Calculated properties

Crystal; Space group; Case; Functional; Result
KAu2SbP2; C2/c, No. 15; temperature: 300; Boltzmann equation in PET-MAD, on a structure that the potential relaxed and DFT didn't; "direction-averaged lattice thermal conductivity at 300 K from the phonon BTE with a machine-learning interatomic potential 0.96 W/(m K); highest principal lattice thermal conductivity at 300 K from the Peierls–Boltzmann equation with a machine-learned force field 1.49 W/(m K); lattice contribution to the thermal conductivity at 300 K, minimized over direction (Boltzmann equation, ML interatomic potential) 0.49 W/(m K); MLIP-based Boltzmann-transport lattice thermal conductivity anisotropy (highest/lowest direction) at 300 K 3.04; mean phonon thermal conductivity κph at 300 K for isotopically pure material (Boltzmann transport, machine-learned force field) 0.97 W/(m K); average phonon linewidth as a percentage of frequency at 300 K from a BTE calculation with a machine learning potential (MLP) 4.2 %"
Mg2CdMoO6; R3, No. 146; -; r²SCAN; volume per atom 11.3 Å^3/atom